## bct tin (space group I4/mmm, No. 139)
LDA results
bulk modulus: 58 GPa
experiment: bulk modulus 56.65 GPa (body-centered tetragonal, high-pressure phase, extrapolated to zero pressure, diamond anvil XRD)

## face-centered cubic palladium
PET-MAD-S 1.6 (machine-learned potential) results
bulk modulus: 174 GPa
experiment: bulk modulus 180.8 GPa (300 K)

## cubic zirconium dialuminide (space group Fd-3m, No. 227)
PBEsol results
bulk modulus: 120 GPa

## fluorite-type PtSn2
PBE results
bulk modulus: 91 GPa

## monoclinic Co2AgCu3 (space group Pm, No. 6)
MACE-MPA-0 (machine-learned potential) results
bulk modulus: 135 GPa

## diamond-cubic germanium (space group Fd-3m, No. 227)
GFN1-xTB (tight binding) results
bulk modulus: 69 GPa
experiment: bulk modulus 74.9 GPa (diamond, 0 K)

## zincblende SiGe (space group F-43m, No. 216)
Tersoff (force field) results
bulk modulus: 86 GPa

## InAl2P2As (space group Imm2)
PET-OMAD-S (machine-learned potential) results
bulk modulus: 71 GPa